DFT results

SCAN+rVV10 predicts that a (100)-oriented surface of monoclinic LaCoAl intermetallic (P21/c, no. 14) (9.4 Å slab) has an electronic DOS in a window of about ±0.2 eV centered on the Fermi energy of 0.790 states/eV per atom. DFT (PBEsol) predicts that a (010)-oriented surface of orthorhombic SrInSn4 intermetallic (Immm, no. 71) (7.0 Å slab) has an electronic DOS in a window of about ±0.2 eV centered on the Fermi energy of 0.438 states/eV per atom.